Computed values

r2SCAN predicts that Al5BN6 [P3m1] (at 7.5 GPa) has a lattice constant a of 3.000 Å, a lattice constant c of 14.47 Å, a density of 3.383 g/cm³, a mean distance to the nearest neighbour of 1.783 Å, a shortest distance from N to its first shell of neighbours of 1.505 Å and a longest distance from N to its first shell of neighbours of 1.883 Å.
MACE-MPA-0 (machine-learned potential) predicts that Ta3V2N5 [Amm2] has an energy of formation of -0.98 eV/atom.
PBE+SOC gives antiperovskite ZnCNi3 a density of states within about 0.2 eV of the Fermi level of 0.829 states/eV per atom.
LDA gives alpha-NaFeO2-type potassium bismuth disulfide (remark: without LO-TO splitting) a top optical phonon of 256 cm-1.
revTPSS gives W2MoIrO8 [Cmm2] a density of states within about 0.4 eV of the Fermi level of 0.518 states/eV per atom.
r2SCAN gives InBN2 [Cm] (under uniaxial strain of +3% in the [010] direction) a longest distance from N to its first shell of neighbours of 1.570 Å and a mean transverse strain of -0.612 %.
MEAM (force field) predicts that AlN [Fm-3m] (-1% biaxial strain in the (111) plane) has an energy relative to the unstrained cell of 3.918 meV/atom and a mean in-plane stress, positive in tension of -7.527 GPa.
PBE predicts that ordered Sn0.5Si0.5C [P3m1] has an energy of formation of 0.42 eV/atom.
SCAN gives CdSnO3 (cadmium metastannate) [C2/m] (remark: doubtful) a hole mass (harmonic mean over directions) of 2.683 m_e.
rev-vdW-DF2 gives MoReS4 [P-6m2] a volume of 17.7 Å³/atom.
vdW-DF gives Rb2PtH6 [Fm-3m] (at the lattice parameters of Cs2PtH6) a bulk modulus of 7 GPa.
PET-OMat-S (machine-learned potential) gives CaWO3 [Pm-3m] (at 2 GPa) a volume of 13.3 Å³/atom.